{"compound": "BiRuO3", "space_group": "R3c", "system": "neutral Ru vacancy, 30-atom cell", "method": "GGA-PBEsol", "average displacement of first-nearest-neighbor atoms away from the defect site [angstrom]": 0.099, "maximum host-atom displacement [angstrom]": 0.814}
{"compound": "SnSi₃", "space_group": "#115", "system": "neutral vacant Si site (next to 2 Si and 2 Sn), 32-atom cell", "method": "GGA-PBE", "average displacement of first-nearest-neighbor atoms away from the defect site [angstrom]": -0.182, "maximum host-atom displacement [angstrom]": 0.452}
{"compound": "PtZn₂", "space_group": "#225", "system": "neutral vacant Zn site, 24-atom cell", "method": "r²SCAN", "average displacement of first-nearest-neighbor atoms away from the defect site [angstrom]": -0.017, "maximum host-atom displacement [angstrom]": 0.023}
{"compound": "Ti₃CrN₄", "space_group": "#123", "system": "neutral vacant Cr site, 32-atom cell", "method": "r²SCAN", "average displacement of first-nearest-neighbor atoms away from the defect site [angstrom]": 0.075, "maximum host-atom displacement [angstrom]": 0.099}
{"compound": "CdSnGe₂Te₂", "space_group": "#160", "system": "neutral vacant Ge site (next to 1 Cd and 3 Ge), 24-atom cell", "method": "PBE+D3(BJ)", "average displacement of first-nearest-neighbor atoms away from the defect site [angstrom]": -0.466, "maximum host-atom displacement [angstrom]": 0.649}
{"compound": "alpha-cristobalite SiO₂", "system": "neutral vacant Si site, 24-atom cell", "method": "r²SCAN", "average displacement of first-nearest-neighbor atoms away from the defect site [angstrom]": -0.220, "maximum host-atom displacement [angstrom]": 0.564}
{"compound": "Pt₈Ge₃Si₅", "space_group": "#6", "system": "neutral vacant Pt site (site 1 of 6), 32-atom cell", "method": "r²SCAN", "average displacement of first-nearest-neighbor atoms away from the defect site [angstrom]": -0.092, "maximum host-atom displacement [angstrom]": 0.283}
{"compound": "HfNbCN", "space_group": "#187", "system": "neutral vacant N site, 32-atom cell", "method": "GGA-PBEsol", "average displacement of first-nearest-neighbor atoms away from the defect site [angstrom]": 0.016, "maximum host-atom displacement [angstrom]": 0.074}
{"compound": "TeSe₅", "space_group": "#1", "system": "neutral vacant Se site (site 2 of 5), 30-atom cell", "method": "GGA-PBE", "remark": "doubtful", "average displacement of first-nearest-neighbor atoms away from the defect site [angstrom]": 0.334, "maximum host-atom displacement [angstrom]": 0.838}
{"compound": "TaMoS₂Se₂", "space_group": "#156", "system": "neutral vacant Ta site, 24-atom cell", "method": "PBE+D3(BJ)", "average displacement of first-nearest-neighbor atoms away from the defect site [angstrom]": 0.020, "maximum host-atom displacement [angstrom]": 0.149}
{"compound": "SrCu₂S₂", "space_group": "#139", "system": "neutral S-on-Cu antisite, 45-atom cell", "method": "GGA-PBEsol", "average displacement of first-nearest-neighbor atoms away from the defect site [angstrom]": 0.086, "maximum host-atom displacement [angstrom]": 0.513}
{"compound": "HfTiO4", "space_group": "P-421m", "system": "neutral Ti-on-Hf antisite, 24-atom cell", "method": "GGA-PBE", "average displacement of first-nearest-neighbor atoms away from the defect site [angstrom]": -0.079, "maximum host-atom displacement [angstrom]": 0.216}
{"compound": "SnSi₇", "space_group": "#215", "system": "neutral Si-on-Sn antisite, 32-atom cell", "method": "r²SCAN", "average displacement of first-nearest-neighbor atoms away from the defect site [angstrom]": -0.167, "maximum host-atom displacement [angstrom]": 0.167}
{"compound": "Cd6SSe5", "space_group": "Cm", "system": "neutral Cd vacancy (site 5 of 6), 24-atom cell", "method": "GGA-PBE", "average displacement of first-nearest-neighbor atoms away from the defect site [angstrom]": -0.084, "maximum host-atom displacement [angstrom]": 0.103}
{"compound": "Na₂PbO₂", "space_group": "#19", "system": "neutral vacant O site (next to 5 Na and 1 Pb), 40-atom cell", "method": "GGA-PBEsol", "average displacement of first-nearest-neighbor atoms away from the defect site [angstrom]": 0.112, "maximum host-atom displacement [angstrom]": 0.192}
{"compound": "WTaSe₄", "space_group": "#187", "system": "neutral vacant Se site (next to 3 W), 24-atom cell", "method": "rev-vdW-DF2", "average displacement of first-nearest-neighbor atoms away from the defect site [angstrom]": -0.067, "maximum host-atom displacement [angstrom]": 0.083}
{"compound": "Na₂Cu₄S₃", "space_group": "#12", "system": "neutral Cu-on-Na antisite (13-fold site), 36-atom cell", "method": "r²SCAN", "average displacement of first-nearest-neighbor atoms away from the defect site [angstrom]": -0.036, "maximum host-atom displacement [angstrom]": 0.167}
{"compound": "zinc-blende SiGe", "system": "neutral vacant Si site, 54-atom cell", "method": "r²SCAN", "average displacement of first-nearest-neighbor atoms away from the defect site [angstrom]": -0.124, "maximum host-atom displacement [angstrom]": 0.124}
{"compound": "GaAlP₂", "space_group": "#160", "system": "neutral vacant Al site, 28-atom cell", "method": "GGA-PBEsol", "average displacement of first-nearest-neighbor atoms away from the defect site [angstrom]": -0.022, "maximum host-atom displacement [angstrom]": 0.554}
{"compound": "Ta₆In₅", "space_group": "#194", "system": "neutral vacant In site (next to 9 Ta), 44-atom cell", "method": "GGA-PBE", "average displacement of first-nearest-neighbor atoms away from the defect site [angstrom]": -0.080, "maximum host-atom displacement [angstrom]": 0.139}
{"compound": "chalcopyrite-type ZnGeP₂", "system": "neutral P-on-Ge antisite, 32-atom cell", "method": "r²SCAN", "average displacement of first-nearest-neighbor atoms away from the defect site [angstrom]": -0.041, "maximum host-atom displacement [angstrom]": 0.060}
{"compound": "Ge₃Si", "space_group": "#156", "system": "neutral vacant Ge site (site 5 of 6), 32-atom cell", "method": "r²SCAN", "average displacement of first-nearest-neighbor atoms away from the defect site [angstrom]": -0.615, "maximum host-atom displacement [angstrom]": 2.304}
{"compound": "Mo4S6TeSe", "space_group": "Cm", "system": "neutral S-on-Mo antisite (site 4 of 4), 24-atom cell", "method": "r2SCAN+D3(BJ)", "average displacement of first-nearest-neighbor atoms away from the defect site [angstrom]": 0.109, "maximum host-atom displacement [angstrom]": 0.364}
{"compound": "Hf3CN2", "space_group": "P-3m1", "system": "neutral Hf vacancy (next to 6 N), 24-atom cell", "method": "GGA-PBE", "average displacement of first-nearest-neighbor atoms away from the defect site [angstrom]": 0.113, "maximum host-atom displacement [angstrom]": 0.113}
{"compound": "In₂GaAl₃N₆", "space_group": "#8", "system": "neutral vacant N site (next to 3 Al and 1 In), 36-atom cell", "method": "GGA-PBEsol", "average displacement of first-nearest-neighbor atoms away from the defect site [angstrom]": 0.015, "maximum host-atom displacement [angstrom]": 0.293}
{"compound": "MgGaAlO₄", "space_group": "#74", "system": "neutral vacant Ga site, 28-atom cell", "method": "GGA-PBEsol", "average displacement of first-nearest-neighbor atoms away from the defect site [angstrom]": 0.167, "maximum host-atom displacement [angstrom]": 0.190}
{"compound": "Ta2PdS6", "space_group": "C2/m", "system": "neutral Pd-on-S antisite (site 2 of 3), 27-atom cell", "method": "rev-vdW-DF2", "average displacement of first-nearest-neighbor atoms away from the defect site [angstrom]": 0.016, "maximum host-atom displacement [angstrom]": 0.095}
{"compound": "SnGe₄Te₅", "space_group": "#8", "system": "neutral Ge-on-Te antisite (site 4 of 5), 30-atom cell", "method": "GGA-PBEsol", "average displacement of first-nearest-neighbor atoms away from the defect site [angstrom]": -0.253, "maximum host-atom displacement [angstrom]": 0.317}
{"compound": "Zr₂SeTe₃", "space_group": "#156", "system": "neutral vacant Te site (site 3 of 3), 24-atom cell", "method": "PBE+D3(BJ)", "average displacement of first-nearest-neighbor atoms away from the defect site [angstrom]": 0.332, "maximum host-atom displacement [angstrom]": 1.355}
{"compound": "SiGe5N8", "space_group": "Pm", "system": "neutral N vacancy (site 4 of 8), 28-atom cell", "method": "LDA", "average displacement of first-nearest-neighbor atoms away from the defect site [angstrom]": -0.126, "maximum host-atom displacement [angstrom]": 0.180}
{"compound": "PtPdTe₂S₂", "space_group": "#6", "system": "neutral S-on-Te antisite (9-fold site), 24-atom cell", "method": "PBE+D3(BJ)", "average displacement of first-nearest-neighbor atoms away from the defect site [angstrom]": 0.012, "maximum host-atom displacement [angstrom]": 0.165}
{"compound": "Sr₂ZrTiO₆", "space_group": "#87", "system": "neutral vacant O site (site 2 of 2), 40-atom cell", "method": "GGA-PBEsol", "average displacement of first-nearest-neighbor atoms away from the defect site [angstrom]": 0.069, "maximum host-atom displacement [angstrom]": 0.091}